Computed values

the potassium nickel tin oxide K14Ni8Sn9O32 (space group P1) was studied in r²SCAN+U, where its bulk modulus equals 96 GPa.

Pr2SiO4Te (space group Pbcm) was studied in the study of doping limits (r²SCAN, against HSE06's band edges), where its p-type doping limit above the valence-band top equals -0.08 eV and its n-type doping limit below the conduction-band bottom equals 0.43 eV.

LiBa2IrO6 (space group Fm-3m) was studied in r2SCAN, where its shear modulus equals 43 GPa and its Young's modulus equals 113 GPa.

Within r2SCAN, HfGeO4 (space group P1) is found to have a shear modulus of 92 GPa and a Young's modulus of 242 GPa.

the barium oxide Ba5O4 (space group I4/m) was studied in r2SCAN, where its net magnetic moment equals 0.00 μB per atom.

Within r2SCAN, a (411) slab of platinum germanide Pt8Ge (space group I4/mmm) is found to have a surface energy of 1.67 J/m².

NdCoAsO (space group P4/nmm) was studied in r2SCAN, where its volume equals 16.6 Å³ per atom.

the silver mercury tin selenide Ag4Hg3Sn2Se9 (space group P1) was studied in r²SCAN+rVV10, where its density equals 6.79 g/cm³, its energy above competing phases equals 28 meV/atom and its cohesive energy equals 2.81 eV/atom.

Zn2Ta3O5N3 (space group Cmc21) was studied in PBEsol, where its density equals 8.61 g/cm³ and its energy above competing phases equals 113 meV/atom.

Within r²SCAN+rVV10, intermetallic NaLi17Cu9Sn9 (space group P3m1) is found to have a formation energy of -0.30 eV per atom.

The (001) surface of Rh6ZnAl5 (space group Immm) was studied in r2SCAN (remark: on the Rh2ZnAl side of (001), nearest to Al and Rh), where its barrier to splitting gaseous H2O in r2SCAN equals 0.16 eV, its barrier to splitting adsorbed H2O in r2SCAN equals 0.55 eV, its transition-state energy for splitting H2O in r2SCAN equals 0.16 eV and its energy of H2O's fragments side by side in r2SCAN equals -0.90 eV.

Within r2SCAN, the tantalum nickel phosphide TaNi7P2 (space group I4/mmm) is found to have a volume of 11.9 Å³ per atom.